DFT results

formula, system, theory, remark, result
β-Si3N4(0001) with 6.0 × 10¹⁴ cm⁻² OH and 6.0 × 10¹⁴ cm⁻² NH, "reaction Mo(cht)(CO)3 → Mo(cht)(CO)2* + CO (Mo(cht)(CO)3 = tricarbonyl(cycloheptatriene)molybdenum), 1.50 nm² surface unit cell, gas-phase pressure of 10 Pa", transition-state theory on optB88-vdW//r2SCAN+rVV10, r2SCAN+rVV10 missed its lab check on sticking probabilities; a higher saddle may lie on the way; the slab has a lower form, "log10 of the net rate per site in s⁻¹ at 150 °C, ignoring competing reactions -9.0; log10 of the net rate per site in s⁻¹ at 250 °C, ignoring competing reactions -7.6; log10 of the net rate per site in s⁻¹ at 350 °C, ignoring competing reactions -6.7; log10 of the net rate per site in s⁻¹ at 450 °C, ignoring competing reactions -5.9"
bare Si(100) slab with buckled Si–Si dimers in p(2×2) periodicity, "reaction SiH3Cl → SiH3* + Cl*, 1.18 nm² surface unit cell, gas-phase pressure of 10 Pa", transition-state theory on rev-vdW-DF2//r2SCAN+rVV10, this method missed its lab check on sticking probabilities; a lower path may exist; with estimated vibrations, "log10 of the net rate per site in s⁻¹ at 150 °C, ignoring competing reactions 3.0; log10 of the net rate per site in s⁻¹ at 250 °C, ignoring competing reactions 2.6; log10 of the net rate per site in s⁻¹ at 350 °C, ignoring competing reactions 2.3; log10 of the net rate per site in s⁻¹ at 450 °C, ignoring competing reactions 2.1"
clean (0001) surface of ruthenium, "reaction Hf(OtBu)4 → C16H35HfO4* + H* (by C-H scission; Hf(OtBu)4 = tetrakis(tert-butoxo)hafnium) at a full inhibitor layer of butylphosphonic acid (bound by BuPO3H2 → PC4H10O3* + ½ H2; 5.7 per nm²), 1.57 nm² surface unit cell, gas-phase pressure of 10 Pa", transition-state theory on rev-vdW-DF2//r2SCAN+rVV10, "not checked against measurements; a surface atom is drawn up, over an unknown barrier; from a constrained structure, not a true saddle; its electronic state is in doubt; the final products' energy is unknown; the reference layer relaxed to a lower form; with estimated vibrations", "log10 of the net rate per site in s⁻¹ at 150 °C, ignoring competing reactions -105.6; log10 of the net rate per site in s⁻¹ at 250 °C, ignoring competing reactions -86.5; log10 of the net rate per site in s⁻¹ at 350 °C, ignoring competing reactions -73.5"
"4H-SiC(0001), with one H on each top Si atom", "reaction Si-H* + HfCl4 → Si-HfCl3* + HCl, 0.98 nm² cell, gas at 10 Pa", transition-state theory on r2SCAN+rVV10, this method missed its lab check on sticking probabilities; on the hexagonally stacked one of this polytype's two terraces; with estimated vibrations, "log10 of the net rate per site in s⁻¹ at 150 °C, ignoring competing reactions -31.1; log10 of the net rate per site in s⁻¹ at 250 °C, ignoring competing reactions -25.2; log10 of the net rate per site in s⁻¹ at 350 °C, ignoring competing reactions -21.2; log10 of the net rate per site in s⁻¹ at 450 °C, ignoring competing reactions -18.3"
a-Al2O3 (7.2 OH/nm²), "reaction O-H* + Ru(tmm)(CO)3 → O-Ru(CO)3(tmm·H)* (Ru(tmm)(CO)3 = tricarbonyl(trimethylenemethane)ruthenium) at a full inhibitor layer of aniline (bound by aniline + OH* → C6H6N* + H2O; 4.5 per nm²), less one molecule per cell,, 1.11 nm² surface unit cell, gas-phase pressure of 10 Pa", transition-state theory on rev-vdW-DF2//r2SCAN+rVV10, "not checked against measurements; a surface atom is drawn up, over an unknown barrier; from a constrained structure, not a true saddle; one patch of a glass that a learned potential made; the final products' energy is unknown; the slab has a lower form; with estimated vibrations", "log10 of the net rate per site in s⁻¹ at 150 °C, ignoring competing reactions -40.3; log10 of the net rate per site in s⁻¹ at 250 °C, ignoring competing reactions -32.9; log10 of the net rate per site in s⁻¹ at 350 °C, ignoring competing reactions -27.9"
clean (111) surface of copper, "reaction Hf(NMe2)4 → C8H23HfN4* + H* (by C-H scission; Hf(NMe2)4 = tetrakis(dimethylamido)hafnium) at a full inhibitor layer of CF3COOH (bound by CF3COOH → C2O2F3* + ½ H2; 6.1 per nm²), less one molecule per cell,, 1.48 nm² surface unit cell, gas-phase pressure of 10 Pa", transition-state theory on optB88-vdW//r2SCAN+rVV10, not checked against measurements; assumes that the H is carried off; with estimated vibrations, "log10 of the net rate per site in s⁻¹ at 150 °C, ignoring competing reactions 3.5; log10 of the net rate per site in s⁻¹ at 250 °C, ignoring competing reactions 1.9; log10 of the net rate per site in s⁻¹ at 350 °C, ignoring competing reactions 0.8"
clean TiN(100) surface, "reaction Mo(NtBu)2(NMe2)2 → Mo(NtBu)2(NMe2)* + NMe2* (Mo(NtBu)2(NMe2)2 = bis(tert-butylimido)bis(dimethylamido)molybdenum) at a full inhibitor layer of pyridine (bound by pyridine → C5H4N* + ½ H2; 4.5 per nm²), 1.78 nm² surface unit cell, gas-phase pressure of 10 Pa", transition-state theory on optB88-vdW//r2SCAN+rVV10, "not checked against measurements; a structure isn't fully relaxed; from a constrained structure, not a true saddle; the final products' energy is unknown; with estimated vibrations", "log10 of the net rate per site in s⁻¹ at 150 °C, ignoring competing reactions -45.8; log10 of the net rate per site in s⁻¹ at 250 °C, ignoring competing reactions -38.5; log10 of the net rate per site in s⁻¹ at 350 °C, ignoring competing reactions -33.5"
"Si0.5Ge0.5(100)-(2×1), with one H on each dimer atom", "reaction Si-H* + GeH4 → Si-GeH3* + H2, 1.22 nm² cell, gas at 10 Pa", transition-state theory on r2SCAN+rVV10, this method missed its lab check on sticking probabilities; one random arrangement of the alloy; other bonds change too; with estimated vibrations, "log10 of the net rate per site in s⁻¹ at 150 °C, ignoring competing reactions -23.0; log10 of the net rate per site in s⁻¹ at 250 °C, ignoring competing reactions -18.1; log10 of the net rate per site in s⁻¹ at 350 °C, ignoring competing reactions -14.8; log10 of the net rate per site in s⁻¹ at 450 °C, ignoring competing reactions -12.4"